DFT results

[DFT-HSE06] tavorite LiFe(SO4)F (P-1): calculated min. direct gap = 4.18 eV
[r2SCAN+rVV10] Bi₄Ca₂HfSc (#10): interband ε_2 at 0.5 eV = 12, interband ε_2 at 0.75 eV = 14, interband ε_2 at 1 eV = 18, interband ε_2 at 1.25 eV = 19, interband ε_2 at 1.5 eV = 16, interband ε_2 at 2 eV = 9.5